Computed values

1. ordered LaAgZn0.5Hg0.5Ga2 [C222, orthorhombic]: r²SCAN+SOC E_form -0.53 eV atom⁻¹
2. TaIrPtNi [I-4m2, tetragonal]: PBEsol+DMFT maximum PM-phase persistent d-shell moment 0.179 Bohr magnetons, largest instantaneous d-electron local moment 1.038 Bohr magnetons, mass enhancement m*/m 1.297
3. ScIn3AlN5 [R3m]: r2SCAN E_form -0.66 eV atom⁻¹
4. Ba3Sc2Cu2O5S2 [I4/mmm], -0.75% uniaxial strain along [001]: PBEsol strain energy per atom 0.211 meV atom⁻¹, uniaxial stress (+ tensile, − compressive) -0.558 GPa
5. Ta2NiAl3 [P63/mmc]: EAM (force field) (remark: doubtful: it relaxed to a cell whose proportions differ from the given one's by over 8%) compression modulus 123 GPa
6. Ca2MnNi2 [C2/m, monoclinic]: PET-OMat-S (machine-learned potential) E_form -0.06 eV atom⁻¹
7. InGaSSe2 [Cc, monoclinic], -0.5% (010) biaxial strain: r2SCAN distance from Ga to its farthest first-shell neighbor 2.459 Å, lattice strain perpendicular to the (010) planes 0.177 %
8. Pd3Au [I4/mmm]: EAM (force field) (remark: without LO-TO splitting) highest Γ-point phonon frequency 190 1/cm